Computed values

crystal  symmetry  method  calculated band gap [eV]  measured
ordered Cd0.25Zn0.75Te  P-43m  hybrid DFT (HSE06)  2.04  -
Li2MnC  P6/mmm  DFT (r2SCAN)  0.00  -
Mg4MnTaN6  Cm  DFT (r2SCAN)  0.85  -
In2SeS2  Cm  DD-r2SCANH with spin-orbit coupling  1.65  -
Cu(N2)(AsF6)  P21/c  hybrid DFT (HSE06)  4.43  -
Ag3AsSe4  Pmn21  hybrid DFT (HSE06)  0.89  -
CaF2-type platinum dialuminide  -  DFT (r2SCAN)  0.00  band gap 0 eV (a metal, no gap)
Na4Al3Ge20  Pm-3n  r2SCAN+rVV10  0.00  -